[DD-r2SCANH] BaCuP2O7 (P-1): theoretical largest energy gap near the Fermi level = 6.138 eV, theoretical energy gap between occupied and unoccupied states = 6.138 eV, maximum atom-resolved spin moment = 0.844 μ_B
[r2SCAN+rVV10] Rh4Ni intermetallic (I4/m), (101) surface, t_film = 9.4 Å: N(E) within ~0.2 eV of EF = 1.554 states/eV per atom
[r2SCAN+D3(BJ)+SOC] ScIBr (P21/m), S substituting for Br, 1 in 8: N(E) within ~0.4 eV of EF = 0.676 states/eV per atom
[HSE06] SiO2 (silicon(IV) oxide) (P1): theoretical largest energy gap near the Fermi level = 7.517 eV, theoretical energy gap between occupied and unoccupied states = 7.517 eV [lab value: SiO2 (phase not stated): band gap 9.0 eV (indirect)]
[r2SCAN] delafossite LaCuO2, vanadium replacing copper, sublattice concentration 1/8: ΔE_sub = 0.04 eV
[HSE06] cobalt hafnium silicide (Co2HfSi2) (I4/mmm), point defect Rh_Si, sublattice concentration 1/10: N(E) within ~0.4 eV of EF = 0.324 states/eV per atom
[PET-OMat-S+D3(BJ) (machine-learned potential)] Zr2S3Te (C2/m), neutral S vacancy (site 1 of 3), 36-atom cell, from the pure elements: ΔEf = 3.37 eV
[LDA] ScSbSe (P4/nmm), (110) surface, t_film = 5.4 Å: vacuum work function = 3.69 eV
[r2SCAN] vanadium gold silicide (V6AuSi) (Pm-3), neutral point defect Si_Au, 32-atom host supercell, chemical potentials taken from the elemental phases: ΔEf = -1.88 eV
[SevenNet-l3i5 (machine-learned potential)] Ca5Mg intermetallic (P4/mmm), (110) surface, t_film = 8.4 Å: specific surface energy = 0.32 J m⁻²
[HSEsol] lithium thallium manganese bromide (Li2TlMnBr6) (P-1), (100) surface, t_film = 10.4 Å (remark: doubtful: the cells may differ in a second way, such as a distortion that only some of them made, so their differences needn't come from the stated change): CBM depth below vacuum = 6.25 eV
[PBEsol] Ba3Sr4 intermetallic (I4/mmm), (101) surface, t_film = 4.7 Å (remark: doubtful): vacuum work function = 2.43 eV
[r2SCAN+D3(BJ)] Ti4Nb3 intermetallic (I4/mmm), (110) surface, t_film = 4.6 Å: vacuum work function = 4.41 eV
[PBEsol] calcium tantalum nitride (CaTaN2) (R-3m), (10-10) surface, t_film = 9.1 Å: specific surface energy = 2.43 J m⁻²
[PBEsol] NbNi2Al3 intermetallic (P4/mmm): elastic modulus C33 = 217.7 GPa, elastic modulus C44 = 125.9 GPa, ν (Hill average) = 0.282, longitudinal wave speed cL in a polycrystal = 6.775 km/s, transverse acoustic velocity vT in polycrystalline form = 3.734 km/s, Debye temperature ΘD from the average sound velocity = 523.9 K
[PBEsol] Y3ScO6 (R-3), V substituting for Y, 1 in 12: net spin magnetisation per cell = 2 μ_B, maximum atom-resolved spin moment = 1.595 μ_B